Computed values

## Fe3Ni8 (C2/m, #12)
DFT (PBEsol) results
longitudinal sound velocity v_l (polycrystalline): 6.345 km s⁻¹
transverse sound velocity v_t of the polycrystalline aggregate: 3.426 km s⁻¹
Debye temperature Θ_D from the average sound velocity: 518.0 K

## FeMnNi2(11-20) surface (R3m, #160), 6.1 Å thin film
SevenNet-l3i5 (machine-learned potential) results
specific surface energy: 2.27 J/m2

## Br2NbSe2 (C2/m, #12), two-dimensional (2D) nanosheet, 1-layer-thick film
DFT-LDA results
E_vac − E_VBM: 5.40 eV

## VMo (Pmmn), (010) surface, 13.0 Å film
DFT-LDA results
work function Φ: 5.15 eV

## hexagonal Gd2O3 (P-3m1), (11-20) surface, 3.7 Å film
rigid-ion Morse (force field) results
specific surface energy: 1.10 J/m2

## Al4N3P (Pm, #6), C_N (site 2 of 3), sublattice concentration 1/12
SevenNet-0 (machine-learned potential) results
substitutional energy: 2.19 eV

## Ca3Sr4, (110)-oriented film, parent-cubic {110} orientation, thickness of about 10 Å, with replacement of the outermost calcium by yttrium
vdW-DF-cx results
work function Φ: 1.41 eV

## hexagonal K3Bi (P63/mmc), Te substituting for Bi, 1 in 6
DFT (PBEsol) results
remark: doubtful
net magnetic moment of the simulation cell (spin only): 0.249 Bohr magnetons
maximum spin magnetic moment on a single atom: 0.007 Bohr magnetons

## CuGa2Te4 (P-42m)
r2SCAN meta-GGA results
density of states N(E) averaged over approximately E_F ± 0.4 eV: 0.434 states/eV per atom

## GaSbSn2(110) surface (I-42d, #122), 9.0 Å thin film
optB88-vdW results
remark: doubtful
density of states N(E) averaged over approximately E_F ± 0.2 eV: 0.175 states/eV per atom

## Pd6ZnIn5 (C2/m), (010) surface, 13.7 Å film
r2SCAN meta-GGA results
work function Φ: 4.52 eV

## Al2As3B(010) surface (Imm2, #44), 11.4 Å thin film
HISS+SOC results
calculated bandgap: 1.50 eV